First-principles data

Calculations on a Ga atom (bonded to 4 O at 1.83 to 1.86 Å) in amorphous oxide of Ga and Zn in the atomic ratio 1:1 (defect-free quenched configuration #7) with LAK on r²SCAN geometries (remark: such values missed their lab check; a learned potential made the glass) yield a ⁷¹Ga QCC (C_Q) of -7.8 MHz.

With LAK on r²SCAN geometries, we obtain for an O atom (bonded to 1 In and 3 Zn; 3.27 Å from the defect) at an O vacancy (charge 0; the missing O was bonded to 3 In and 1 Zn; nearest metals In at 2.0 Å, In at 2.2 Å, In at 2.5 Å, Zn at 3.3 Å and In at 3.5 Å) in amorphous oxide of In and Zn in the atomic ratio 5:1 (remark: such values missed their lab check; a learned potential made the glass; it may ionize in a larger cell) a nuclear quadrupole coupling constant C_Q of ¹⁷O of 2.64 MHz.

With DFT-HSE06, we obtain for a Pt-on-Nb substitution (Pt_Nb) in ζ-niobium pentoxide (chemical potentials referenced to the elemental phases) (remark: a lower state may be missing; a hybrid suits this metal reservoir poorly; not checked against measurements) a formation energy in the -2 charge state with the Fermi level at the valence band maximum of 14.57 eV and a formation energy in the -3 charge state with the Fermi level at the valence band maximum of 18.15 eV.

With transition-state theory on PBEsol, we obtain for a single Ni adatom at an A step (with a square microfacet) of Pd(111) (remark: the same calculation in r2SCAN+rVV10 missed its lab check on barriers; only a scale, as the barrier is under 3 kT) a terrace hopping rate per path at 400 °C of 2.5e+11 s⁻¹.

Calculations on the ligand transfer F* + Hhfac → hfac* + HF, which hands hfac to a top Ga atom (originally bonded to 3 N and 3 F) on GaN(0001):F (3 F per 4 top Ga) (surface unit cell of 1.40 nm²) with r²SCAN+rVV10 (remark: this method missed its lab check on barriers; a higher saddle may lie on the way; other bonds change too; the polar slab has an unscreened field) yield an E(TS) − E(adsorbed state) of 0.44 eV, a transition-state energy relative to the adsorbed products of 1.07 eV and an overall activation energy with desorption included, taken as the largest climb from any state to a later one of 1.48 eV.

With LAK on r²SCAN geometries, we obtain for an O atom (bonded to 3 In; 2.89 Å from the defect) at an O vacancy holding one H (charge +1; as H on metal; the missing O was bonded to 1 In and 2 Ga; nearest metals Ga at 1.9 Å, Ga at 1.9 Å, In at 2.4 Å, In at 3.4 Å and Ga at 3.5 Å) in amorphous In-Ga oxide (In:Ga = 1:1) (remark: such values missed their lab check; a learned potential made the glass) a nuclear quadrupole coupling constant C_Q of ¹⁷O of 5.56 MHz.

Calculations on perovskite KTaO3 ((111) film at -2% biaxial strain, space group R-3m, pseudocubic axes a ≤ b ≤ c, single domain at 0 K and fixed strain) with DFT (LDA) (remark: the same calculation in r2SCAN+rVV10 missed its lab check; the soft mode is very sensitive to the pseudopotentials) yield an out-of-plane differential permittivity averaged over fields from −1 to +1 MV/cm of 119, an out-of-plane polarization change ΔP⊥ under an applied field of 1 MV/cm of 10.49 μC cm⁻² and a stored energy density at an out-of-plane field of 1 MV/cm of 4.92 J/cm³.

With DFT-r2SCAN, we obtain for the Al_Rh-H_i pair in cubic rhodium (#225) (cell with 108 lattice sites, defect–defect distance 3.30 Å, 3 bridging host atoms, H 6-fold coordinated to Rh) (remark: not checked against measurements) a binding energy of the complex (positive if association is favoured) of 0.051 eV.

Calculations on the CH3CO* → CH3C* + O* step on a η2-CuAl(001) slab with Al/Cu termination, Miller indices referred to axes b < c < a with r²SCAN+rVV10//rev-vdW-DF2 (remark: not checked against measurements) yield an energy change of the surface reaction, each species adsorbed on its own of -0.36 eV.

With DFT-PBEsol, we obtain for the band of the bend of OH bonded to Ga (mixed with the bend of OH bonded to Ga and Hf; the lower in wavenumber of 2 such; one mode per cell) at the reacting site after the step O-HfCl3* + H2O → O-HfCl2(OH)* + HCl (earlier: HfCl4 binds at O-H and loses Cl as HCl) on amorphous InGaZnO4 with 6.9 OH per nm² (1.2 nm² cell) (remark: such values missed their lab check in r2SCAN+rVV10; one small patch, and a learned potential made the glass; other bonds also changed, which the equation doesn't show; the product may have lower forms) a harmonic normal-mode frequency of 823 cm⁻¹.

Calculations on an intermediate in the gas-phase ligand metathesis IrHF5 + AlH3 → IrH2F4 + AlH2F (quartet state, no reacting bonds besides the old Ir-F and the new Al-F) with ωB97X-D3(BJ) yield an Al-F internuclear distance for the bond formed in going from reactants to products of 1.78 angstrom and a bond order (Mayer) of the Al–F bond formed on going from reactants to products of 0.71.

With BEEF-vdW on rev-vdW-DF2 geometries, we obtain for an ordered monolayer of the amine C10H6F17N (R-NH2 → RNH2*, R = 1H,1H,2H,2H-perfluorodecyl) on bare Ag(111) (remark: not checked against measurements; a small difference, which magnifies errors) a differential reaction energy per molecule from 2.32 to 2.78 molecules/nm² (negative = favorable) of -0.9 eV and a differential reaction energy per molecule from 2.78 to 3.47 molecules/nm² (negative = favorable) of -1.6 eV.

With r²SCAN with semicore states, we obtain for an O atom (bonded to 2 Ga and 1 Zn at 1.85 to 1.94 Å) in amorphous mixed oxide of indium, gallium and zinc in the atomic proportions 1:3:2 (defect-free quenched configuration #6) (remark: such values missed their lab check; a learned potential made the glass; the sign means little, as η is near 1) a nuclear quadrupole coupling constant C_Q of ¹⁷O of 5.82 MHz.

Calculations on WS2 (P63/mmc) (2H polytype, in shear on (0001) along [1-100], other stresses relaxed) with r²SCAN+rVV10 yield a minimum phonon frequency over q-points commensurate with a small supercell at a shear strain of 5.2% (excluding acoustic modes at Γ, imaginary given as negative) of 0.54 THz.

Calculations on GaAs (F-43m) with B on 3.12% of the Ga sites (6.9×10²⁰ cm⁻³) (periodic array of neutral dopants, at the undoped r2SCAN lattice, no spin-orbit coupling) with HSE06 on r²SCAN geometries (remark: not checked against measurements) yield a change in VBM energy due to doping, with the host atom cores as reference of 0.001 eV, a remaining spectral weight at the top of the valence band of 98 %, a B character at the top of the valence band of 0.5 %, a doping-induced conduction band edge shift (aligned at the host cores) of -0.106 eV, a spectral weight PKm(k) of the conduction band edge state of 89 % and a B character at the bottom of the conduction band of 3.3 %.

Calculations on gaseous IrCp(CO)(CNMe) (name: carbonyl(cyclopentadienyl)(methyl isocyanide)iridium) with binary-encounter-Bethe (BEB) theory on G0W0 levels//ωB97X-D3(BJ) (remark: not checked against measurements) yield a total electron-impact ionization cross section at 50 eV of 28.8 Å², a total electron-impact ionization cross section at 70 eV of 30.2 Å², a total electron-impact ionization cross section at 100 eV of 29.4 Å², a total electron-impact ionization cross section at 200 eV of 23.4 Å², a total electron-impact ionization cross section at 500 eV of 13.8 Å² and a total electron-impact ionization cross section at 1000 eV of 8.38 Å².

With binary-encounter-Bethe (BEB) theory on G0W0 levels//ωB97X-D3(BJ), we obtain for gaseous Y(SiH3)3 (name: tris(silyl)yttrium) (remark: not checked against measurements) a total electron-impact ionization cross section at 70 eV of 20.4 Å², a total electron-impact ionization cross section at 100 eV of 18.7 Å², a total electron-impact ionization cross section at 200 eV of 13.5 Å², a total electron-impact ionization cross section at 500 eV of 7.42 Å² and a total electron-impact ionization cross section at 1000 eV of 4.37 Å².

Calculations on the bimolecular gas-phase exchange Hf(C2H5)F3 + Zn(C2H5)2 → Hf(C2H5)2F2 + Zn(C2H5)F with ωB97X-D3(BJ) yield a Hf-C bond length in the first product (bond formed by the reaction) of 2.21 angstrom, a Mayer bond order between the newly bonded Hf and C atoms in the first product of 0.99, a first product's Hirshfeld charge on hafnium of 0.86 e, a Zn-F bond length in the second product (bond formed by the reaction) of 1.76 angstrom, a BO_Mayer(Zn–F) of the new bond in product 2 of 0.79 and a net charge on Zn in the second product from Hirshfeld population analysis of 0.56 e.

With HSE06 ΔSCF on r²SCAN+rVV10 geometries, we obtain for a Hf atom (in C4H12HfN2; bonded to 2 N, and to 4 O of the surface) of the adsorbed product of the step Hf(NMe2)3* → Hf(NMe2)2* + NMe2* (earlier: Hf(NMe2)4 dissociates at its bond to NMe2) on pristine anatase TiO2(101) (at a coverage of 0.86/nm²) (remark: its lab check passed, but had no case like this; its calibration, in a metal, may not carry over; the product may have lower forms; less sure for a transition metal in a compound) a binding energy Eb of the hafnium 4f7/2 level with respect to the vacuum level of the surface without adsorbates (calibrated to one measured line) of 21.59 eV.

With RPBE ΔSCF on r²SCAN+rVV10 geometries, we obtain for a Cl atom (bonded to Mo, and to Ti of the surface; one of 3 alike) of intact adsorbed MoOCl4 on clean TiN(100) slab (at a coverage of 0.86/nm²) (remark: its lab check passed, but had no case like this; partly dissociated, with a bond stretched by over 18%; may be in another magnetic state) a Cl 2p3/2 BE (vs. EF, one-point calibration to experiment) of 198.59 eV.

With PBE0-D3(BJ) on r²SCAN+rVV10 geometries, we obtain for the reaction As-Se + H2 → As-H + H-Se of one molecule with one As-Se bond in amorphous As2Se3 network (attack on the As of an AsSe3 unit at one 2.44 Å bond chosen for a low saddle point, leaving Se shared by 2 As with a bridging angle of 84°) (remark: the same calculation in r2SCAN+rVV10 missed its lab check on reaction energies; a learned potential made the glass) a ΔrE relative to the infinitely separated molecule and glass, negative if exoergic of 0.14 eV.

Calculations on C_O near the a-HfO2/a-InGaZnO4 interface (depth in a-InGaZnO4 = 0.9 Å, relative to interface 1) with DFT-r2SCAN (remark: one site in one model; one charge is only metastable; the glass itself may hold the carrier; the same calculation in HSE06 missed its lab check) yield a -1/-2 trap level above the valence band edge of amorphous InGaZnO4 of 2.03 eV.

Calculations on an In atom (with a share of the trapped electrons; neighbours O at 2.06, 2.10, 2.15 and 2.35 Å; nearest metal In at 2.97 Å; 1.94 Å from the defect) at an O vacancy (charge 0; the missing O was bonded to 4 In; nearest metals In at 1.6 Å, In at 1.9 Å, In at 2.0 Å, In at 2.7 Å and In at 3.6 Å) in amorphous mixed oxide of indium, gallium and zinc in the atomic proportions 4:1:1 with DFT-r2SCAN (remark: not checked against measurements; a learned potential made the glass; with the core hole its sign may differ) yield an initial-state indium 1s core-electron binding energy minus its mean value in the film without defects of 0.72 eV and an In 1s BE shift (initial state only, same atom, defective minus pristine) of 0.49 eV.

With rev-vdW-DF2, we obtain for Al(CH3CH(CH2)CH3)3Cl adsorbed on Al/Cu-terminated θ-CuAl2(101) a net Bader charge of the adsorbate of -0.91 e, a ΔΦ_ads at an area of 1.88 nm² per adsorbate of 0.16 eV and a harmonic ν_max of the adsorbate of 3000 cm⁻¹.

With HSE06-D3(BJ)//r²SCAN+rVV10, we obtain for the etch step (*Ge)2(*GeH)Ge(SH) + HCl(g) → (*Ge)(*GeH)GeCl(SH) + *GeH (HCl breaking the Ge-Ge back bond) on (2×1)-reconstructed Ge(100) with SH/H-capped dimers (one of each per dimer), every SH on the same side of the row (site Ge starting with bonds to S at 2.26 Å and to Ge at 2.45, 2.46, 2.50 Å, 1.28 nm² cell) (remark: r2SCAN+rVV10 missed its lab check on barriers; a lower path may exist) an E(TS) − E(adsorbed state) of 1.42 eV, a relative energy of the transition state, with the separated reactants as zero of 1.09 eV, a backward reaction barrier of 0.64 eV and a maximum energy climb along the reaction path, from any state to a later one of 1.42 eV.

With rev-vdW-DF2, we obtain for an ordered monolayer of the alkyne C20H38 (R-C≡CH → RCC* + ½ H2, R = octadecyl) on bare Ni(111) substrate (coverage 5.5 molecules nm⁻², 2 per surface cell) a total number of gauche linkages in the tails of 0 per cell, an average number of bonds anchoring the adsorbate to the surface of 5.5 per molecule and an average C–Ni bond length (molecule–surface) of 1.96 angstrom.

With HSE06 at r²SCAN's lattice, we obtain for Ti on Hf's site next to interstitial H in monoclinic HfO2 (P21/c) (charge 0, C1 symmetry, local vibrational mode: the 3rd highest of 3, a bend or wag of H across its bond to O) (remark: may lie within the host's longitudinal optical band) a mode frequency (harmonic) of 883 cm⁻¹.

Calculations on the reaction N(surface) + 3 HF(g) → 3 F(surface) + NH3(g) on AlN(0001), with three F for every four top Al atoms, after replacing 2.0 N per nm² by 3 F each (surface unit cell of 1.00 nm²) with RPBE//r²SCAN+rVV10 (remark: not checked against measurements; a rebuilt layer, which a real surface needn't reach; the polar slab has an unscreened field) yield a cumulative average reaction energy up to this coverage, starting from zero of -3.53 eV and a mean ΔE_rxn from 1.0 nm⁻² up to this coverage of -3.87 eV.

With r²SCAN+rVV10 on rescaled rev-vdW-DF2 geometries, we obtain for Ti(0001) with subsurface interstitial C (C coverage of 1.9 atoms/nm², most favorable site at most 2.15 Å beneath the surface) (remark: the same calculation in rev-vdW-DF2 missed its lab check on pure metals; magnetic, but relaxed without spin) a C incorporation energy referenced to gaseous CH4 minus 2 H2 (negative means exothermic) of -0.41 eV and an energy relative to adsorbed C of -0.74 eV.

Calculations on an O atom (neighbours Ga at 1.84 Å (which has 4 O), Zn at 1.91 Å (3 O), Zn at 1.99 Å (4 O); 3.03 Å from the defect) at an O vacancy (charge +2; the missing O was bonded to 1 Ga and 3 Zn; nearest metals Zn at 2.3 Å, Zn at 2.4 Å, Zn at 2.5 Å, Ga at 3.1 Å and Zn at 3.4 Å) in amorphous oxide of Ga and Zn in the atomic ratio 1:5 with DFT-r2SCAN (remark: such values missed their lab check; a learned potential made the glass; includes a lasting rearrangement of the glass) yield a nuclear quadrupole coupling constant C_Q of ¹⁷O of -3.09 MHz and an asymmetry parameter η of the electric field gradient tensor of 0.86.

With DFT-r2SCAN, we obtain for a free-standing (100) nanofilm (thickness 2.2 nm) of cubic tantalum nitride (#225) (10-monolayer film, J ∥ [001], 300 K) (remark: not checked against measurements) a Sharvin conductance per unit width with EF shifted by -0.2 eV of 27.1 G₀/nm, a Sharvin conductance per unit width with EF shifted by -0.1 eV of 26.2 G₀/nm, a Sharvin conductance per unit width with EF shifted by +0.1 eV of 24.9 G₀/nm and a Sharvin conductance per unit width with EF shifted by +0.2 eV of 25.5 G₀/nm.

With rev-vdW-DF2, we obtain for the reaction Ru(cod)(CO)3* + O* → Ru(CO)3* + cyclo[CH(O)CH2CH2CHCHCH2CH2CH]* on Ru(0001) precovered with 7.5 O per nm² (1.59 nm² cell, cod: 1,5-cyclooctadiene) (remark: this method missed its lab check on clean surfaces' barriers; a ligand is bound by another atom than usual; the barrier may be far too high, as the path may not begin at the reactant's lowest pose; the path's real top is probably higher; only an estimate, as no saddle converged) an activation barrier with respect to the separately adsorbed reactants of 3.78 eV.